DFT results

ordered Ge2.5Si0.5N4 (I-4, #82) / revPBE+D3(BJ) / single-crystal elastic constant C13: 147.8 GPa / single-crystal elastic constant C33: 271.8 GPa / single-crystal elastic constant C44: 162.1 GPa / isotropic Poisson ratio (VRH): 0.259 / estimated Vickers hardness (empirical correlation): 16.20 GPa
CdZn4S5 (I-4m2) / PBE / single-crystal elastic constant C13: 54.91 GPa / single-crystal elastic constant C33: 92.20 GPa / single-crystal elastic constant C44: 38.41 GPa
C1 N1 Nb1 Ta1 (P3m1, #156) / PBEsol / single-crystal elastic constant C13: 185.7 GPa / single-crystal elastic constant C33: 653.0 GPa / single-crystal elastic constant C44: 129.9 GPa / isotropic Poisson ratio (VRH): 0.280 / speed of sound (longitudinal, polycrystalline): 6.982 km s⁻¹ / polycrystalline shear wave velocity: 3.857 km s⁻¹
Bi1 Li2 Nb1 O6 (R-3, #148) / PBEsol / single-crystal elastic constant C13: 93.35 GPa / single-crystal elastic constant C33: 206.0 GPa / single-crystal elastic constant C44: 89.61 GPa / isotropic Poisson ratio (VRH): 0.249 / speed of sound (longitudinal, polycrystalline): 6.145 km s⁻¹ / polycrystalline shear wave velocity: 3.552 km s⁻¹